Computed values

According to r2SCAN+rVV10, an N atom (bonded to 2 C and Si) of intact adsorbed SiH(NMe2)3 on bare Si(100), with buckled dimers (p(2×2)) (coverage 0.85 per nm²) (remark: at best metastable, as a reacted form is lower) has a d_min(N–C) of 1.45 Å, a max. N-C bond distance of 1.46 Å, a bond length d(N-Si) of 1.70 Å and a vertical offset Δz from the highest non-H atom of the pre-adsorption surface of 3.7 Å.
According to r2SCAN+rVV10, an N atom (bonded to 2 C and Hf, and to 2 Mo of the surface) of intact adsorbed Hf(NMe2)4 on p(2×1)-O/Mo(110) (0.5 ML, threefold hollow) (θ = 0.89 nm⁻²) (remark: partly dissociated, with a bond stretched by over 18%; at best metastable, as a reacted form is lower) has a d_min(N–C) of 1.48 Å, a max. N-C bond distance of 1.49 Å, a bond length d(N-Hf) of 2.45 Å, a minimum N–Mo bond distance to the substrate of 2.38 Å, a d_max(N–Mo) to the surface of 2.47 Å and a vertical offset Δz from the highest non-H atom of the pre-adsorption surface of 1.0 Å.
At the r2SCAN+rVV10 level, an N atom (bonded to 2 C and Si) of intact adsorbed SiH3(NiPr2) on clean RuAl(110) slab (θ = 1.00 nm⁻²) (remark: at best metastable, as a reacted form is lower) shows a d_min(N–C) of 1.45 Å, a max. N-C bond distance of 1.47 Å, a bond length d(N-Si) of 1.73 Å and a vertical offset Δz from the highest non-H atom of the pre-adsorption surface of 3.5 Å.
At the r2SCAN+rVV10 level, an N atom (in a molecule with no bond to the surface; bonded to 2 C) of intact adsorbed imidazole on amorphous SiO2 with 4.1 Si-CH3 per nm² (coverage 0.69 per nm²) (remark: one small patch, and a learned potential made the glass) shows a d_min(N–C) of 1.31 Å, a max. N-C bond distance of 1.37 Å and a vertical offset Δz from the highest non-H atom of the pre-adsorption surface of -0.9 Å.
According to r2SCAN+rVV10, an N atom (in C9H24HfN3; bonded to 2 C and Hf, and to Hf of the surface; one of 2 alike) of the adsorbed product of the step Hf(NEtMe)4 → Hf(NEtMe)3* + NEtMe* on bare monoclinic-phase HfO2 (-111) substrate (θ = 0.76 nm⁻²) (remark: the product may have lower forms) has a d_min(N–C) of 1.47 Å, a max. N-C bond distance of 1.48 Å, a bond length d(N-Hf) of 2.19 Å, an adsorbate–surface N–Hf bond length of 2.35 Å and a vertical offset Δz from the highest non-H atom of the pre-adsorption surface of 1.3 Å.
According to r2SCAN+rVV10, an N atom (in C6H18HfN3; bonded to 2 C and Hf, and to Ti of the surface) of the adsorbed product of the step Hf(NMe2)4 → Hf(NMe2)3* + NMe2* on bare TiO2 rutile (110) surface (θ = 0.87 nm⁻²) (remark: the product may have lower forms) has a d_min(N–C) of 1.47 Å, a max. N-C bond distance of 1.48 Å, a bond length d(N-Hf) of 2.29 Å, an adsorbate–surface N–Ti bond length of 2.12 Å and a vertical offset Δz from the highest non-H atom of the pre-adsorption surface of 1.0 Å.
According to r2SCAN+rVV10, an N atom (bonded to 2 C and Sn, and to Zn of the surface) of intact adsorbed Sn(NMe2)4 on clean amorphous InGaZnO4 surface (θ = 0.86 nm⁻²) (remark: one small patch, and a learned potential made the glass) has a d_min(N–C) of 1.47 Å, a max. N-C bond distance of 1.48 Å, a bond length d(N-Sn) of 2.25 Å, an adsorbate–surface N–Zn bond length of 2.03 Å and a vertical offset Δz from the highest non-H atom of the pre-adsorption surface of 0.5 Å.
According to r2SCAN+rVV10, an N atom (in C2H5N; bonded to 2 C, and to 2 Ru of the surface) of the adsorbed product of the step NMe2* → MeN=CH2* + H* (earlier: NMe2 is adsorbed alone) on clean Ru(0001) (θ = 0.99 nm⁻²) (remark: the product may have lower forms) has a d_min(N–C) of 1.44 Å, a max. N-C bond distance of 1.46 Å, an adsorbate–surface N–Ru bond length of 2.09 Å and a vertical offset Δz from the highest non-H atom of the pre-adsorption surface of 1.7 Å.
At the r2SCAN+rVV10 level, an N atom (in C9H24HfN3; bonded to 2 C and Hf) of the adsorbed product of the step Hf(NEtMe)4 → Hf(NEtMe)3* + NEtMe* on bare monoclinic-phase ZrO2 (-111) substrate (θ = 0.75 nm⁻²) (remark: the product may have lower forms) shows a d_min(N–C) of 1.45 Å, a max. N-C bond distance of 1.46 Å, a bond length d(N-Hf) of 2.04 Å and a vertical offset Δz from the highest non-H atom of the pre-adsorption surface of 2.5 Å.
According to r2SCAN+rVV10, an N atom (in C8H23N4Ti; bonded to 2 C and Ti, and to W of the surface; one of 3 alike) of reacted Ti(NMe2)4 (split into C8H23N4Ti (on W) and H (on W)) on bare W(110) (coverage 0.88 per nm²) (remark: other products may be lower) has a d_min(N–C) of 1.44 Å, a max. N-C bond distance of 1.46 Å, a bond length d(N-Ti) of 2.01 Å, an adsorbate–surface N–W bond length of 2.21 Å and a vertical offset Δz from the highest non-H atom of the pre-adsorption surface of 2.4 Å.